Calculated properties

| compound | space group | case | functional | remark | result |
|---|---|---|---|---|---|
| C | Fd-3m | Mg on C's site next to a vacancy of C, charge +1, spin 3/2, about C2h symmetry, nucleus: C with 4 C at 1.53 to 1.54 Å, 2.41 Å from the atom with the most spin, mean of 4 alike | HSE06 hybrid DFT | a state with opposed spins is lower; the ground state is unsure | isotropic ¹³C hyperfine coupling a 8.57 MHz; axial ¹³C hyperfine coupling b (A∥ = a + 2b) 1.79 MHz; net spin on the atom (in its Voronoi cell) 0.037 electrons; net s spin on the atom (in its PAW sphere) 0.004 electrons; net p spin on the atom (in its PAW sphere) 0.024 electrons |
| 4H-SiC | - | Hg$_\text{Si}$, 4H polytype, charge -1, spin 1/2, on the hexagonal site of Si, about C1 symmetry, nucleus: C with 4 Si at 1.87 to 1.89 Å, 6.41 Å from the atom with the most spin | r2SCAN on HSE06 geometries | in a test radical the isotropic part was over 25% off the all-electron value | isotropic ¹³C hyperfine coupling a 14.0 MHz; axial ¹³C hyperfine coupling b (A∥ = a + 2b) 6.45 MHz |